First-principles data

Calculations on a (100)-oriented SrPdIn₄ surface (space group Cmcm) (SrPdIn₄ termination above SrPdIn₄) with r2SCAN yield an E_vac − EF of 3.85 eV.